Calculated properties

r²SCAN run on Zn7BeTeSe7 (P1, No. 1) finished: net magnetization = 0.00 μB per atom
r2SCANh run on ZnBe2N2 (R-3m) finished: computed smallest direct gap = 2.80 eV, density = 4.19 g/cc, formation energy with respect to competing phases = 129 meV atom⁻¹
r²SCAN run on La4CuGaAs2F2 (P63/mmc, No. 194) finished: formation energy with respect to competing phases = 32 meV atom⁻¹, DOS at EF = 0.36 per eV per atom
r²SCAN run on ZnInAlO4 (Cmcm, No. 63) finished: computed band gap Eg = 2.22 eV
r2SCAN+D4 run on LiB24N24 (P2/m, No. 10) finished: ΔHf = -1.34 eV per atom
r²SCAN run on Ti2TaPbC2Sb (P21/m, No. 11) finished: density = 8.66 g/cc, cohesive energy of the solid = 6.08 eV per atom, DOS at EF = 0.269 per eV per atom
r2SCAN+rVV10, against HSE06's band edges run on Se6S (C2, No. 5), hydrogen at an interstitial site (H(i)) (remark: relaxed again to a b axis 14% shorter than its try's) finished: depth of the donor charge transition level from the CBM = 1.21 eV, acceptor level position above Ev = 0.71 eV, distance of the deepest charge transition level from the closer band edge = 0.71 eV, formation energy of H_i⁺ at the VBM = 0.90 eV
RPBE run on FeRuSi2 (P21, No. 4), (100) facet finished: DFT-RPBE adsorption energy E_ads of H = -0.30 eV
r²SCAN run on Co3NiCu8 (P-3m1, No. 164) finished: density = 9.14 g/cc, cohesive energy of the solid = 4.09 eV per atom, DOS at EF = 0.42 per eV per atom
r2SCAN+rVV10 run on CuCo4Pd2Te12 (P-31m, No. 162) finished: net magnetization = 0.00 μB per atom
r²SCAN run on Fe3Al2CO2 (P-3m1, No. 164) finished: elastic shear modulus = 51 GPa, modulus of elasticity in tension = 140 GPa
r²SCAN run on Pt8Al (I4/mmm), (301) surface finished: work function Φ = 5.50 eV
r²SCAN run on Hf2Sb (Pnnm, No. 58), (110) facet finished: surface energy per unit area = 1.58 J/m²
r²SCAN run on LaIr (I41md, No. 109), (211) facet finished: surface energy per unit area = 0.24 J/m²
r²SCAN run on Al8Mo11ReN24 (Pmm2, No. 25) finished: ΔHf = -0.93 eV per atom
r²SCAN run on Mg4NbRh4Ga (R-3m, No. 166) finished: net magnetization = 0.00 μB per atom
r²SCAN run on Sc4Mg23 (F-43m, No. 216) finished: atomic volume = 23.0 Å³/atom
r²SCAN run on SrNb3O6 (P-6, No. 174) finished: bulk modulus = 107 GPa
r2SCAN+rVV10 run on GeS (P213, No. 198) finished: ΔHf = -0.23 eV per atom [expt.: GeS (orthorhombic, Pnma): formation enthalpy -69 kJ/mol]
r2SCAN+rVV10 run on BiScSe (P4/nmm, No. 129) finished: net magnetization = 0.00 μB per atom
r²SCAN run on Zr3Al (I4/mmm, No. 139) finished: density = 5.89 g/cc, formation energy with respect to competing phases = 34 meV atom⁻¹, cohesive energy of the solid = 5.44 eV per atom, DOS at EF = 0.94 per eV per atom [expt.: Zr3Al (Pm-3m): density 5.971 g/cm³ (X-ray density)]
r²SCAN run on BiRhO3 (R3c, No. 161) finished: net magnetization = 0.00 μB per atom
r²SCAN run on BaTiO3 (R-3) finished: energy gain on self-trapping of an excess electron = 0.60 eV, depth of the electron polaron state below the conduction band minimum = 1.37 eV, Ti-site electron polaron level below the conduction band edge = 1.37 eV
r²SCAN run on TlAg8V7F48 (P21/m, No. 11) finished: atomic volume = 14.7 Å³/atom
r²SCAN run on LiCaZnSiC6 (P-3m1, No. 164) finished: bulk modulus = 116 GPa
r2SCAN+U run on Ba3Cr2O8 (C2) finished: density = 5.24 g/cc, formation energy with respect to competing phases = -34 meV atom⁻¹ [expt.: Ba3Cr2O8 (hexagonal, R-3m): density 5.25 g/cm³ (298 K)]
r²SCAN run on NiCuBi (Fm-3m, No. 225), (111) facet finished: r2SCAN molecular adsorption energy of H2 = -0.39 eV
r²SCAN run on ScHfVAl3 (R3m, No. 160) finished: bulk modulus = 110 GPa
r²SCAN run on Bi2O3 (P23, No. 195) finished: density = 8.66 g/cc, cohesive energy of the solid = 3.85 eV per atom [expt.: Bi2O3 (P21/c): cohesive energy 1735.6 kJ/mol (298 K, enthalpy of atomisation at 298.15 K); Bi2O3 (α (bismite), P21/c): density 9.371 g/cm³ (298 K, X-ray density)]
r2SCAN+rVV10 run on Ba2ZnO3 (Immm, No. 71) finished: density = 6.19 g/cc, formation energy with respect to competing phases = 123 meV atom⁻¹, cohesive energy of the solid = 4.82 eV per atom
r2SCAN+U run on MgCdFe15Ge7O32 (R3m, No. 160) finished: elastic shear modulus = 66 GPa, modulus of elasticity in tension = 176 GPa
vdW-DF-cx run on LiSmSi (Pnma) (remark: 4f moments left out) finished: net magnetization = 0.00 μB per atom